a-In–Ga–Zn–O with cation ratio In:Ga:Zn = 5:1:6, O atom (bonded to 2 In and 1 Zn at 1.94 to 2.19 Å), quenched structure 5, no defects by r2SCAN with semicore states (remark: such values missed their lab check; a learned potential made the glass) → nuclear quadrupole coupling constant C_Q of ¹⁷O 4.20 MHz